First-principles data

DFT-PBEsol run on amorphous SiO2 with 4.1 OH per nm², band of the symmetric Si-O stretch of O bonded to C and Si (mixed with the Si-C stretch of CH2 bonded to C and Si; one mode per cell) at the reacting site after the step O-H* + Si(nPr)(OMe)3 → O-Si(nPr)(OMe)2* + MeOH, 1.5 nm² cell (remark: one small patch, and a learned potential made the glass; another conformer than in r2SCAN+rVV10; the product may have lower forms) finished: mean length of the stretching bonds = 1.655 Å
r2SCAN+rVV10 run on β-Si3N4(10-10) with NH2 and NH coverages of 4.5 and 4.5 nm⁻², band of the C-H stretch of CH3 bonded to N (the lower in wavenumber of 2 such; 3 modes per cell) at the reacting site after the step N-H* + Hf(NMe2)4 → N-Hf(NMe2)3* + HNMe2, supercell cross-section 1.3 nm² (remark: the product may have lower forms) finished: mean length of the stretching bonds = 1.106 Å, Cartesian force constant between the bond's two atoms (along the bond) = 26.0 eV/Å²
r2SCAN+rVV10 run on InGaZnO4 (amorphous, surface OH: 6.9 nm⁻²), band of the antisymmetric Sn-C stretch of CH3 bonded to Sn (one mode per cell) at the reacting site after the step O-SnMe3* + H2O → O-SnMe2(OH)* + CH4 (earlier: SnMe4 binds at O-H and loses Me as CH4), supercell cross-section 1.2 nm² (remark: one small patch, and a learned potential made the glass; the product may have lower forms) finished: mean length of the stretching bonds = 2.128 Å, Cartesian force constant between the bond's two atoms (along the bond) = 11.3 eV/Å²
r2SCAN+rVV10 run on otherwise H-covered Si(001)-2×1, band of the antisymmetric Ge-H stretch of GeH3 bonded to Ge (mixed with the antisymmetric Ge-H stretch of GeH3 bonded to Si; 2 modes per cell) at the reacting site after the step Ge2H6(g) → GeH3* + GeH3* (at the two atoms of one dimer (bare Si and bare Ge)), 2.4 nm² cell (remark: the product may have lower forms) finished: mean length of the stretching bonds = 1.529 Å, Cartesian force constant between the bond's two atoms (along the bond) = 15.7 eV/Å²
DFT-PBEsol run on Ru(0001) (clean), band of the antisymmetric Ru-C stretch of C bonded to two C and four Ru (mixed with the antisymmetric Ru-C stretch of CH bonded to two C and two Ru; one mode per cell) at the reacting site after the step RuCp2 → C10H9Ru* + H* (RuCp2 dissociates at a C-H bond of a ring), supercell cross-section 1.0 nm² (remark: the product may have lower forms) finished: mean length of the stretching bonds = 2.201 Å